{"compound": "Co2Pt3", "space_group": "C2/m", "method": "GGA-PBEsol", "volume [Å³ per atom]": 13.4}
{"compound": "GaSF", "space_group": "Amm2, orthorhombic", "method": "RPA@r²SCAN", "energy of formation [eV per atom]": -1.46}
{"compound": "Ca4Nb2O9", "space_group": "P6_3/m, hexagonal", "method": "SevenNet-l3i5 (machine-learned potential)", "remark": "without LO-TO splitting", "top optical phonon [cm⁻¹]": 779}
{"compound": "MgCdZn2S4", "space_group": "I-42m, tetragonal", "system": "biaxial ε∥ = +0.75%, (001) plane", "method": "r²SCAN", "hole mass (harmonic mean over directions) [m_e]": 0.487, "energy relative to the unstrained cell [meV/atom]": 0.484, "mean in-plane stress, positive in tension [GPa]": 0.530}
{"compound": "Li2CaPbCl6", "space_group": "R3, rhombohedral", "system": "-3% [0001] uniaxial strain", "method": "GGA-PBEsol", "calculated smallest direct gap [eV]": 3.912}
{"compound": "V2ReS6", "space_group": "Cm, monoclinic", "method": "vdW-DF3-opt2", "density of states within about 0.2 eV of the Fermi level [states/eV per atom]": 0.438}
{"compound": "SrInAlSe4", "space_group": "P4/nbm, tetragonal", "method": "HSE", "calculated band gap [eV]": 2.50}
{"compound": "CuPN2", "space_group": "I-42d", "method": "GGA-PBEsol", "mean electron mass [electron masses]": 0.42}